DFT results

When the band of the symmetric C-H stretch of CH3 bonded to C (one mode per cell) at the reacting site after the step O-H* + O-Si(nPr)Cl2* → (O)2Si(nPr)Cl* + HCl (earlier: Si(nPr)Cl3 binds at O-H and loses Cl as HCl) on SiO2 (amorphous, surface OH: 4.1 nm⁻²) (cell area 1.5 nm²) is calculated with r2SCAN+rVV10 (remark: one small patch, and a learned potential made the glass; the product may have lower forms), the mean bond length ⟨r⟩ of the stretching bonds is 1.093 angstrom and the longitudinal interatomic force constant (Cartesian IFC) of the bond is 29.7 eV/Å².